Crystal	Symmetry	Case	Theory	Remark	γ$_{surf}$ [J m⁻²]
rhombohedral Fe5 Pt1(11$\bar{2}$0) surface	R$\bar{3}$m	3.9 Å film	r²SCAN	not the ground state	1.2